First-principles data

compound  symmetry  method  theoretical energy gap [eV]
LiMgPdSn  F-43m  HISS  0.00
B1 Co3 Sc1  Pm3̄m  HISS  0.00